With GGA-PBEsol, we obtain for intermetallic Li₃Lu₃ZnAg₂ [P6̄] a density of states within about 0.4 eV of the Fermi level of 0.814 states/eV per atom, a shear modulus (Hill average) of 15.32 GPa, a Young's modulus (Hill average) of 41.98 GPa, a highest zone-centre vibration of the computed cell of 400.4 cm⁻¹, an energy of mixing from LiLuZn and LiLuAg in the P-62m structure of 4.019 meV/atom and a Poisson's ratio (Hill average) of 0.370.
Calculations on Y₂Ga₂AlN₅ (yttrium gallium aluminum nitride) [R3̄m] with GGA-PBEsol yield a lowest optical phonon at the zone centre (negative if imaginary) of -135.1 cm⁻¹, a mean electronic relative permittivity of 9.086 and a long-wavelength refractive index (mean over directions) of 3.014.